Calculated properties

DFT (r2SCAN) run on monoclinic CaRe₂O₆ in P2₁/c, #14 finished: mass density = 7.85 g cm⁻³, decomposition energy ΔEd (compound minus competing phases) = 25 meV atom⁻¹, cohesive energy Ec = 5.90 eV per atom, DOS(EF) = 0.16 per eV per atom